DFT results

We ran LAK on r2SCAN geometries on a Zn atom (bonded to 4 O; 2.82 Å from the defect) at an O vacancy (charge 0; the missing O was bonded to 1 In, 1 Ga and 2 Zn; nearest metals Ga at 1.7 Å, Zn at 1.7 Å, In at 2.6 Å, Zn at 2.8 Å and Ga at 3.7 Å) in amorphous InGaZnO4 generated with a cooling rate of 3 K/ps (remark: such values missed their lab check; a learned potential made the glass) and found that its zinc-67 quadrupolar coupling C_Q is 34.8 MHz.
We ran LAK on r2SCAN geometries on a Zn atom (bonded to 4 O at 1.90 to 2.18 Å) in amorphous InGaZnO_x (In/Ga/Zn molar ratio 2/2/1) (quenched sample no. 5, free of defects) (remark: such values missed their lab check; a learned potential made the glass) and found that its zinc-67 quadrupolar coupling C_Q is -20.5 MHz.
When a Zn atom (bonded to 4 O; 3.64 Å from the defect) at interstitial H (charge -1; as H on metal; nearest metals Zn at 1.7 Å, In at 2.0 Å, Zn at 3.0 Å, In at 3.0 Å and Zn at 3.5 Å) in amorphous InGaZnO_x (In/Ga/Zn molar ratio 2/1/3) is calculated with LAK on r2SCAN geometries (remark: such values missed their lab check; a learned potential made the glass; usually not the lowest form at this charge), the zinc-67 quadrupolar coupling C_Q is -27.9 MHz.
We ran HSE06 on r2SCAN geometries on a Zn atom (bonded to 4 O; to 5 O without the defect; 2.69 Å from the defect) at an O vacancy (charge +2; the missing O was bonded to 2 Ga and 2 Zn; nearest metals Ga at 2.2 Å, Ga at 2.4 Å, Zn at 2.5 Å, Zn at 2.7 Å and Ga at 3.0 Å) in amorphous ternary oxide containing gallium and zinc in a mole ratio of 5 to 1 (remark: such values missed their lab check; a learned potential made the glass; includes a lasting rearrangement of the glass) and found that its zinc-67 quadrupolar coupling C_Q is 40.6 MHz.
We ran DFT-r2SCAN on a Zn atom (bonded to 4 O at 1.93 to 2.02 Å) in amorphous In-Ga-Zn oxide (In:Ga:Zn = 3:1:2) (defect-free, quenched sample 4) (remark: such values missed their lab check; a learned potential made the glass) and found that its zinc-67 quadrupolar coupling C_Q is 16.9 MHz and its electric field gradient asymmetry parameter is 0.33.
We ran LAK on r2SCAN geometries on a Zn atom (bonded to 4 O; 3.13 Å from the defect) at interstitial H (charge -1; as H on metal; nearest metals Zn at 1.7 Å, In at 2.0 Å, In at 2.6 Å, Zn at 3.0 Å and Ga at 3.1 Å) in amorphous In-Ga-Zn oxide (In:Ga:Zn = 5:1:6) (remark: such values missed their lab check; a learned potential made the glass; usually not the lowest form at this charge) and found that its zinc-67 quadrupolar coupling C_Q is 32.2 MHz.
We ran LAK on r2SCAN geometries on a Zn atom (bonded to 4 O; 3.34 Å from the defect) at interstitial H (charge -1; as a hydroxyl; nearest metals Ga at 2.3 Å, Zn at 2.4 Å, Ga at 2.7 Å, Ga at 2.8 Å and Zn at 2.9 Å) in amorphous ternary oxide containing gallium and zinc in a mole ratio of 1 to 2 (remark: such values missed their lab check; a learned potential made the glass; metals trap two of the electrons, and in HSE06 such forms are almost never as stable as charge +1) and found that its zinc-67 quadrupolar coupling C_Q is -35.2 MHz.
When a Zn atom (bonded to 5 O; 3.21 Å from the defect) at an O vacancy holding two H (charge 0; as two H on metals; the missing O was bonded to 1 In and 3 Zn; nearest metals Zn at 1.9 Å, Zn at 2.1 Å, Zn at 2.2 Å, In at 2.3 Å and Zn at 3.0 Å) in amorphous ternary oxide containing indium and zinc in a mole ratio of 1 to 3 is calculated with LAK on r2SCAN geometries (remark: such values missed their lab check; a learned potential made the glass), the zinc-67 quadrupolar coupling C_Q is 21.7 MHz.